Simulation summary

Calculations on nitrogen vacancy near the Al₂SiO₅/GaN(0001) interface (4.1 Å deep in GaN from interface 1, the Ga-polar (0001) face of GaN in contact with Al₂SiO₅, 4-fold Ga coordinated) with r²SCAN (remark: one site in one model; the same calculation in HSE06 missed its lab check) yield a U_eff = E(q+1) + E(q−1) − 2E(q) at q = +2 of 0.00 eV, a U_eff = E(q+1) + E(q−1) − 2E(q) at q = +1 of 2.42 eV and a U_eff = E(q+1) + E(q−1) − 2E(q) at q = 0 of 0.19 eV.
With HSE06, we obtain for a Si-site vacancy close to the SiO₂/4H-SiC interface, model 4 with SiO₂ on both polar faces (1.3 Å deep in 4H-SiC from interface 2, SiO₂ on the (0001̄) C face, 4-fold C-coordinated site) (remark: one site in one model) a net spin magnetic moment in charge state -3 of 1 Bohr magnetons, a shortest C···C separation across the vacancy, charge state -3 of 3.33 Å and a maximum Hirshfeld spin moment on a single atom (C), charge state -3 of 0.56 Bohr magnetons.
Calculations on wurtzite-structure Al₀.₇₅Sc₀.₂₅N with 6.25% cation-site occupancy by zirconium and 2.08% charge-compensating metal-site vacancies (ε = -3% (biaxial), (0001) film, Al₃₂Sc₁₂Zr₃N₄₈ SQS supercell, collective wurtzite-to-wurtzite inversion via the layered-hexagonal geometry) with HSE06 on r2SCAN+rVV10 geometries yield a calculated VBM–CBM gap (at the transition state) of 2.89 eV.
With r²SCAN, we obtain for an Al vacancy near the SiO₂/Al₀.₂₅Ga₀.₇₅N interface, polar faces of Al₀.₂₅Ga₀.₇₅N (at 5.9 Å into Al₀.₂₅Ga₀.₇₅N off interface 1, the Al₀.₂₅Ga₀.₇₅N (0001) metal-polar face bordering SiO₂, with bonds to 4 N) (remark: one site in one model; a broken-symmetry spin state; the same calculation in HSE06 missed its lab check) a U_eff = E(q+1) + E(q−1) − 2E(q) at q = 0 of 0.50 eV.